First-principles data

Task: estimate the transition-state theory on r2SCAN+rVV10 (no better than guessing on published processes) result for the initial uptake of dichlorobis(cyclopentadienyl)hafnium after the inhibitor aniline (100 Pa; a layer with a one-molecule gap in each cell wherever it stays) on clean Cu(111) vs. amorphous SiO₂ with 4.1 OH/nm² (10 Pa precursor partial pressure) (remark: this method missed its lab check on sticking probabilities; first steps on ideal surfaces, not a film's selectivity; one patch of a glass that a learned potential made; the limits are for a further step that takes 1 s or no time; the reference surface relaxed to a lower form; the slab has a lower form; this approach missed its lab check on selectivity; uptake on Cu(111) is rough; uptake on SiO2 may be too low).
Answer: log10 uptake-rate ratio, Cu(111) over SiO₂, at 150 °C (lower bound) -36.2, log10 uptake-rate ratio, Cu(111) over SiO₂, at 250 °C (lower bound) -29.6, log10 uptake-rate ratio, Cu(111) over SiO₂, at 350 °C (lower bound) -1.7, upper limit of log10 of the uptake rate on Cu(111) over that on SiO₂ at 150 °C -24.8, upper limit of log10 of the uptake rate on Cu(111) over that on SiO₂ at 250 °C -19.7 and upper limit of log10 of the uptake rate on Cu(111) over that on SiO₂ at 350 °C 3.4